WMo3Se8 [P-6m2, No. 187] / HSE06+D3(BJ) / calculated largest gap near EF: 1.119 eV / calculated highest occupied to lowest unoccupied eigenvalue gap: 1.119 eV
NaLaTl2I6 [R3, No. 146], substitutional In impurity at the Tl site (site 1 of 2), 25% In-doped / HSE06 / calculated largest gap near EF: 3.668 eV / calculated highest occupied to lowest unoccupied eigenvalue gap: 3.668 eV
Sn4PtS9Se [Cm], sheet, 2 layers / rVV10 / cleavage energy: 0.4 J/m^2
Cu2InSb [Pmc21] / GAM (remark: doubtful: it relaxed to a cell whose proportions differ from the given one's by over 8%) / near-Fermi-level density of states (DOS, window half-width ≈ 0.4 eV): 0.347 states/eV per atom
Ca3CoIn3Sn2 [P-62m, No. 189], neutral Sn antisite on the Ca site, 27-site supercell, all Δμ = 0 relative to the elemental phases / LDA (remark: doubtful: it includes the strain energy of another functional's geometry) / E_f: 1.2 eV
HfSbTe4 [C2/m, No. 12] / HSE03 / calculated VBM–CBM gap: 0.0 eV
Mg2InN [P63/mmc], (11-20) surface, 4.8 Å film / PBEsol / surface energy σ: 1.3 J/m^2
MgCd2S2Te [P3m1, No. 156], (11-20) surface plane, 8.5 Å thick / HISS+SOC (remark: doubtful: it includes the strain energy of another functional's geometry) / surface energy σ: 0.3 J/m^2